Simulation summary

formula, space group, system, method, remark, result
Zr3ScRu4, Im-3m, -, DFT (PBEsol), -, density of states within about 0.4 eV of the Fermi level 0.314 states/eV per atom; shear modulus (Hill average) 87.93 GPa; Young's modulus (Hill average) 228.7 GPa; highest zone-centre vibration of the computed cell 261.8 cm⁻¹; energy of mixing from ZrRu and ScRu in the Pm-3m structure -50.03 meV/atom; Poisson's ratio (Hill average) 0.300
NiSbS, P213, -, r²SCAN+SOC, -, density of states within about 0.4 eV of the Fermi level 0.434 states/eV per atom
B2 RuAl, Pm-3m, -, PW91, -, density of states within about 0.4 eV of the Fermi level 0.744 states/eV per atom
Hf2ZrB6, R-3m, -, DFT (r2SCAN), -, density of states within about 0.4 eV of the Fermi level 0.086 states/eV per atom
Cd3Pb, Pm-3m, -, WC, doubtful, density of states within about 0.4 eV of the Fermi level 0.413 states/eV per atom
Ag3Pb, Pm-3m, -, DFT (PBEsol), "doubtful: the k-mesh, or the interpolation on it, may be too coarse", density of states within about 0.4 eV of the Fermi level 0.293 states/eV per atom
HfZrC2, P4/mmm, -, DFT (PBE), -, density of states within about 0.4 eV of the Fermi level 0.151 states/eV per atom; energy of mixing from ZrC and HfC in the Fm-3m structure 1.686 meV/atom
cubic RhSe2, Pa-3, in the CoSe2 lattice, DFT (PBEsol), -, density of states within about 0.4 eV of the Fermi level 0.632 states/eV per atom
cubic Pd3Rh, Pm-3m, -, DFT (LDA), -, density of states within about 0.4 eV of the Fermi level 1.665 states/eV per atom
hexagonal LaRu3B2, P6/mmm, -, r²SCAN+rVV10, -, density of states within about 0.4 eV of the Fermi level 0.692 states/eV per atom
hexagonal LaYRu6B4, P6/mmm, -, DFT (PBEsol), -, density of states within about 0.4 eV of the Fermi level 0.728 states/eV per atom; energy of mixing from YRu3B2 and LaRu3B2 in the P6/mmm structure 10.61 meV/atom
orthorhombic RuP2, Immm, -, DFT (PBE), -, density of states within about 0.4 eV of the Fermi level 0.321 states/eV per atom